{"formula": "AgBa2Sb", "sg": "Fm-3m", "case": "-1% biaxial strain in the (110) plane", "xc": "MACE-MPA-0 (machine-learned potential)", "lowest optical phonon at the zone centre (negative if imaginary) [cm⁻¹]": 56.91}
{"formula": "Ru2GeSi", "sg": "P21", "case": "-1.5% uniaxial strain along [010]", "xc": "DFT (PBE)", "lowest optical phonon at the zone centre (negative if imaginary) [cm⁻¹]": 130.9}
{"formula": "ScGeSbTe4", "sg": "I-4m2", "xc": "PET-OMat-S (machine-learned potential)", "lowest optical phonon at the zone centre (negative if imaginary) [cm⁻¹]": -60.82}
{"formula": "ZrSiC2", "sg": "P3m1", "xc": "SevenNet-l3i5 (machine-learned potential)", "lowest optical phonon at the zone centre (negative if imaginary) [cm⁻¹]": 17.49}
{"formula": "GeSiC2", "sg": "P3m1", "xc": "DFT (PBEsol)", "lowest optical phonon at the zone centre (negative if imaginary) [cm⁻¹]": 131.2}
{"formula": "Sn2Ni3Pt3", "sg": "P-4m2", "xc": "PET-OMat-S (machine-learned potential)", "lowest optical phonon at the zone centre (negative if imaginary) [cm⁻¹]": 64.19}
{"formula": "ZnMgO2", "sg": "R-3m", "case": "+2% biaxial strain in the (0001) plane, other dimensions held", "xc": "DFT (PBE)", "lowest optical phonon at the zone centre (negative if imaginary) [cm⁻¹]": 133.1, "mean electronic relative permittivity": 4.185, "long-wavelength refractive index (mean over directions)": 2.046, "birefringence (extraordinary less ordinary index)": -0.027}
{"formula": "YInO3", "sg": "R32", "xc": "SevenNet-0 (machine-learned potential)", "lowest optical phonon at the zone centre (negative if imaginary) [cm⁻¹]": 127.4}
{"formula": "Cr3InN", "sg": "Pm-3m", "xc": "DFT-LDA", "lowest optical phonon at the zone centre (negative if imaginary) [cm⁻¹]": 101.2}
{"formula": "wurtzite ZnTe", "sg": "P63mc", "case": "+2.4% biaxial strain in the (0001) plane", "xc": "DFT (PBE)", "lowest optical phonon at the zone centre (negative if imaginary) [cm⁻¹]": 34.97}
{"formula": "Hg2AgAu", "sg": "Pmm2", "xc": "MACE-MPA-0 (machine-learned potential)", "lowest optical phonon at the zone centre (negative if imaginary) [cm⁻¹]": 32.71}
{"formula": "wurtzite InSb", "case": "-0.75% uniaxial strain along [1-100]", "xc": "PET-OMAD-S (machine-learned potential)", "lowest optical phonon at the zone centre (negative if imaginary) [cm⁻¹]": 31.75}
{"formula": "Ti2PbBaO6", "sg": "I4mm", "case": "+2% biaxial strain in the (110) plane, other dimensions held", "xc": "DFT (PBE)", "lowest optical phonon at the zone centre (negative if imaginary) [cm⁻¹]": 79.17, "mean electronic relative permittivity": 5.538, "long-wavelength refractive index (mean over directions)": 2.353}
{"formula": "AlC2N", "sg": "Pmm2", "xc": "DFT (PBEsol)", "lowest optical phonon at the zone centre (negative if imaginary) [cm⁻¹]": -716.1}
{"formula": "AlGaIn2O6", "sg": "R3", "xc": "SevenNet-l3i5 (machine-learned potential)", "lowest optical phonon at the zone centre (negative if imaginary) [cm⁻¹]": 133.8}
{"formula": "cubic perovskite PbCsBr3", "case": "-1% uniaxial strain along [110]", "xc": "CHGNet 0.3.0 (machine-learned potential)", "lowest optical phonon at the zone centre (negative if imaginary) [cm⁻¹]": -25.80}